crystal  symmetry  system  functional  result
Na3Li3BeS4  #186  Al on the Be site  the study of a defect in DD-RSH-CAM (with r2SCAN's lattice and size correction)  DD-RSH-CAM donor transition level below the conduction band minimum 0.97 eV; E_A − E_VBM of the defect (DD-RSH-CAM) 4.75 eV; distance of the deepest charge transition level from the closer band edge, calculated with DD-RSH-CAM 0.97 eV
HfTaN2  #123  -  r2SCAN  calculated density 14.52 g/cm3; E_compound − E_competing phases 221 meV atom⁻¹; crystal binding energy relative to isolated atoms 7.39 eV atom⁻¹; density of states at the Fermi energy 0.38 per eV per atom
Lu4Co7Ga  #166  H in an interstitial position  r2SCAN  single-atom hydrogen binding energy in the host 0.16 eV; effective volume of one added hydrogen atom 2.3 Å^3; change in total cell magnetisation on addition of one hydrogen atom -0.86 μ_B; total moment difference M_tot(host) − M_tot(host + one H atom) 0.86 μ_B
LiNiAlBr6  #2  -  r2SCAN  enthalpy of formation -1.16 eV atom⁻¹
AcGe3  #194  (10-12)-oriented surface  r2SCAN  work function Φ 3.42 eV
Pd3Au3Zn2Al4  #164  (0001)-oriented surface  r2SCAN  surface energy 1.25 J/m²
Nd5NSe4  #12  (10-1)-oriented surface  r2SCAN  work function Φ 2.50 eV
ordered Ge0.25Si0.75C  #121  -  a fit to the RPA's screening (on r2SCAN's bands)  screening parameter 1.44 Å⁻¹